Simulation summary

Within r2SCAN, SrYCuSi₃ (No. 69) is found to have a stiffness coefficient c44 of 55.7 GPa, a stiffness coefficient c55 of 73.8 GPa and a stiffness coefficient c66 of 53.9 GPa. Within r2SCAN, NbMo₄Ir₅ (No. 123) is found to have a partial DOS of Nb 4d states at EF per eV and Nb atom of 0.68, a partial DOS of Mo 4d states at EF per eV and Mo atom of 0.60 and a partial DOS of Ir 5d states at EF per eV and Ir atom of 0.36. Within r2SCAN, TaPd2Cu2 (C2/m) is found to have a compression modulus of 201 GPa. Within r2SCAN+rVV10, Cs₂NpO₂S₂ (No. 12) is found to have a cell volume per atom of 26.8 Å^3/atom.